Within PBEsol, trigonal Al2Ga3SbN3As3 (P31m, trigonal) is found to have a volume of 16.9 Å³ per atom. Within r2SCAN+rVV10, the (110) surface of K2NaCrF6 (Fm-3m) (5.8 Å film) is found to have an electron affinity of 1.78 eV. Within N12-SX, a nanosheet of rhombohedral ZrBrCl (R3m, rhombohedral) (1L) (remark: doubtful) is found to have an ionization potential of 4.23 eV. Within PBEsol, a (10-10)-oriented hexagonal CoNb surface (P63/mmc, hexagonal) (4.3 Å slab) is found to have a density of states within about 0.2 eV of the Fermi level of 1.442 states/eV per atom, a spin polarisation near the Fermi level of -12.23 % and a largest spin moment on one atom of 0.820 μB. Within HSE12s, Ga substituting for Zn in La6CoZn2 (P-62m) (1 in 6) is found to have a density of states within about 0.4 eV of the Fermi level of 1.030 states/eV per atom. A sheet of Ca2PbI6 (P-31m) (1 layer) was studied in LDA, where its cleavage energy equals 0.18 J/m². The (110) surface of MgSnBi2 (I-42d) (9.5 Å film) was studied in PBEsol+D3(BJ), where its electron affinity equals 4.11 eV. The (100) surface of TaW4Mo4 (I4/mmm) (14.2 Å film) was studied in r²SCAN, where its density of states within about 0.2 eV of the Fermi level equals 0.778 states/eV per atom. Within HISS+SOC, a (001)-oriented orthorhombic Al8Ir2V surface (Immm, orthorhombic) (16.6 Å slab) is found to have a work function of 4.70 eV. A nanosheet of orthorhombic CoFePBr (Pmm2, orthorhombic) (4 layers thick) was studied in LDA (remark: doubtful), where its work function equals 3.57 eV. tetragonal NiSc5Mg4 (P4/mmm, tetragonal) was studied in MS-B86bl (remark: doubtful: a missing or small moment may come from starting with too little spin, or none), where its largest spin moment on one atom equals 0.012 μB. Within r²SCAN, a (11-20) surface slab of ZnKP (≈8 Å thick, K → Cs substitution at the outermost K sites) is found to have an electron affinity of 1.46 eV. Within HSE06, Rh substituting for Si in Co2FeSi (Fm-3m) (1 in 8) is found to have a spin polarisation near the Fermi level of 60.76 % and a largest spin moment on one atom of 3.316 μB. Within PBEsol, a (010)-oriented orthorhombic Ti2Hf3C5 surface (Immm, orthorhombic) (6.8 Å slab) is found to have a density of states within about 0.2 eV of the Fermi level of 0.167 states/eV per atom. Within PBEsol+SOC, copper on the tungsten site in ReO3-type WO3 (12.5% Cu substitution) (remark: doubtful: the moment doesn't fit the electron count, so bands are partly filled on this k-mesh) is found to have a net spin moment of the cell of 1.816 μB, a largest spin moment on one atom of 0.122 μB and a largest orbital moment on one atom, in size of 0.005 μB. Within PBEsol, Au6AgBi5In4 (Fmmm) (remark: doubtful: the cell and its end members may not have kept one structure) is found to have an energy of mixing from Au3Ag3In2 and Au3Bi3In2 in the Pmmm structure of 27.73 meV/atom.